Computed values

Cs2RaZn3F12 in #166; r2SCAN; ωp 0.92 eV; Fermi-surface rms average of vF 1.56 ×10⁵ m/s; product of resistivity and mean free path 94.2 ×10⁻¹⁶ Ω m²; lowest Drude plasma frequency 0.13 eV; maximum plasma frequency 1.13 eV; best-axis ρλ 63.4 ×10⁻¹⁶ Ω m²
Ni8RuTe8 in #225; r2SCAN; theoretical SOC-corrected band gap 0.00 eV
TlCuSn2S4 in #63; r2SCAN; wavelength of the reflectance dip 660 nm; reflectance at the local minimum of the reflection spectrum 23 %
Ba4SI4 in #12; r2SCAN+rVV10; Ba 5d partial density of states at the Fermi level per eV per Ba atom 1.05; S 3p partial density of states at the Fermi level per eV per S atom 0.037; I 5p partial density of states at the Fermi level per eV per I atom 0.049
Ni7In2GaAs2 in #12; r2SCAN; electronic density of states at the Fermi level N(EF) 0.37 per eV per atom
NiCo2O6 in Cmce; HSE06; theoretical Eg (direct) 2.37 eV
Sr2SnGe in P21/m; r2SCAN; EFG tensor eigenvalue Vzz for Sn -21.2 ×10²¹ V/m²; η of the EFG at Sn 0.66; EFG tensor eigenvalue Vzz for Ge -11.5 ×10²¹ V/m²; η of the EFG at Ge 0.47; size of the Ge NMR quadrupolar coupling CQ 54.4 MHz; highest ν_NQR(Ge) 8.91 MHz
Mg8In3Sn2 in #65; r2SCAN; ε2^inter(0.5 eV) 41; ε2^inter(0.75 eV) 22; ε2^inter(1 eV) 31; ε2^inter(1.25 eV) 31; ε2^inter(1.5 eV) 33; ε2^inter(2 eV) 38
Mg2Au4Zn in #12; r2SCAN; DOS at EF with SOC 0.31 per eV per atom
CsSnSbF6 in #143, 119Sn nuclear gamma resonance (NGR) spectrum; r2SCAN; isomer shift at Sn nuclei (CaSnO3 or SnO2 standard) 3.30 mm/s; tin quadrupole splitting Δ 2.09 mm/s; EFG tensor eigenvalue Vzz for Sn -25.2 ×10²¹ V/m²; η of the EFG at Sn 0.00
Ni2IrPdAl4 in #166; r2SCAN; product of resistivity and electron mean free path along the least favourable axis 16.3 ×10⁻¹⁶ Ω m²
Y2ZrAg in #123; r2SCAN; relative change in magnetic moment per unit volumetric strain, (dM/M)/(dV/V) 5.29; incompressibility K 63.8 GPa
C3H7CoNO7 in P212121; r2SCAN+U+rVV10 shifted to the HSE06 gap; refractive index in the long-wavelength limit 1.57; high-frequency dielectric constant 2.46; refractive index n (λ = 589 nm) 1.59; optical birefringence (λ → ∞) 0.042; optical birefringence at 589 nm 0.046; Vd 48
Mn2CoB2 in #127; r2SCAN; magnetization M 1.39 μB per atom
CoIrGaAl in P4mm, 193Ir Mössbauer spectrum; r2SCAN; iridium isomer shift referenced to metallic iridium -0.65 mm/s
Li4Ta3NbO12 in #146; r2SCAN; modulus of rigidity 85.7 GPa; Young modulus 211 GPa; Poisson's ratio 0.23; D_calc 6.75 g cm⁻³; incompressibility K 128 GPa; universal anisotropy index A^U 0.03
Ba4Sb4Se11 in #58; r2SCAN+rVV10; formation energy -1.22 eV per atom
Li6Be3(BO3)4 in P-1; r2SCAN shifted to the HSE06 gap; index of refraction at 37° to the b-axis for a wavelength of 589 nm 1.56; real part of the refractive index for E ∥ a at 589 nm 1.61; principal refractive index at 589 nm (axis inclined 18° to c) 1.62
MoNCl3 in #2; r2SCAN+rVV10; ratio of bulk to shear moduli (K/G) 1.92; longitudinal speed of sound 2.88 km s⁻¹; shear wave velocity 1.60 km s⁻¹; mean sound speed 1.78 km s⁻¹; Debye temperature 183 K; minimum phonon thermal conductivity 0.40 W/m·K
Er2OBr3 in #12; r2SCAN+rVV10; formation energy -2.60 eV per atom
Lu(OH)2Br in #62; r2SCAN+rVV10 shifted to the HSE06 gap; direct absorption edge (α = 1 μm⁻¹) 5.76 eV; theoretical onset energy in excess of the band gap Eg 0.34 eV; direct absorption edge (α = 10 μm⁻¹) 6.16 eV; coefficient of direct absorption for 589 nm light 0.00 per μm; ideal solar cell efficiency η (thickness L = 0.5 μm, direct absorption) 0.0 %
TiSn7O16 in #71; r2SCAN; 11 component of the elastic stiffness tensor in Voigt notation 429 GPa; 12 component of the elastic stiffness tensor in Voigt notation 11.1 GPa; 13 component of the elastic stiffness tensor in Voigt notation 154 GPa; 22 component of the elastic stiffness tensor in Voigt notation 423 GPa; 23 component of the elastic stiffness tensor in Voigt notation 153 GPa; 33 component of the elastic stiffness tensor in Voigt notation 440 GPa
ilmenite MgSnO3; r2SCAN; effective mass of conduction electrons within the a–b plane 0.32 m_0; electron effective mass along c 0.34 m_0
Y2Rh5Ga4 in Fmmm; r2SCAN; optical absorption per unit volume of a small spherical particle in water between 400 and 700 nm 21 μm²/μm³; optical absorption per unit volume of a small spherical particle in water between 700 and 1350 nm 4.3 μm²/μm³
Pr5Fe2O12 in #12; r2SCAN+U; minimum Fe–O interatomic distance 1.84 Å; minimum Pr–O interatomic distance 2.39 Å
W3Fe in #65; r2SCAN; unscreened Drude plasma energy 5.62 eV; lowest principal unscreened plasma frequency 3.29 eV; αs (opaque sample) 37 %; light transmittance τv of a 10 nm layer 17 %; hyperbolic spectral bandwidth Δ(ħω) 0.00 eV; mean ε2 over 800–2500 nm (interband only, no Drude term) 47
C6H9BrN2O6P2 in #2; r2SCAN+rVV10; 11 component of the elastic stiffness tensor in Voigt notation 40.1 GPa; 12 component of the elastic stiffness tensor in Voigt notation 7.2 GPa; 13 component of the elastic stiffness tensor in Voigt notation 7.6 GPa; 22 component of the elastic stiffness tensor in Voigt notation 35.9 GPa; 23 component of the elastic stiffness tensor in Voigt notation 21.5 GPa; 33 component of the elastic stiffness tensor in Voigt notation 43.4 GPa
Mg2ScNbO6 in #146; r2SCAN shifted to the HSE06 gap; direct absorption edge (α = 1 μm⁻¹) 5.54 eV; theoretical onset energy in excess of the band gap Eg 0.14 eV; direct absorption edge (α = 10 μm⁻¹) 5.60 eV; coefficient of direct absorption for 589 nm light 0.00 per μm; ideal solar cell efficiency η (thickness L = 0.5 μm, direct absorption) 0.0 %
Cu2Au7 in #189; r2SCAN; mean atoms-in-molecules (AIM) charge on Cu 0.37 e; mean atoms-in-molecules (AIM) charge on Au -0.11 e
L21 Cu2ZrIn; r2SCAN; modulus of rigidity 56.2 GPa; Young modulus 147 GPa; Poisson's ratio 0.31; D_calc 8.49 g cm⁻³; incompressibility K 130 GPa; universal anisotropy index A^U 0.86
Pu2SeF4 in #166; r2SCAN+U; average volume of plutonium atoms by Bader partitioning 17.9 Å^3; average volume of selenium atoms by Bader partitioning 30.5 Å^3; average volume of fluorine atoms by Bader partitioning 11.4 Å^3
PbAl2S4 in #66; r2SCAN; average volume of lead atoms by Bader partitioning 25.0 Å^3; average volume of aluminum atoms by Bader partitioning 5.1 Å^3; average volume of sulfur atoms by Bader partitioning 31.6 Å^3